Within PBE, Hf3TiO8 (C222) is found to have a calculated smallest direct gap of 2.961 eV.

A 2D form of Sb2SeTe2 (-1.5% in-plane biaxial strain) was studied in HSE06, where its calculated smallest direct gap equals 1.161 eV.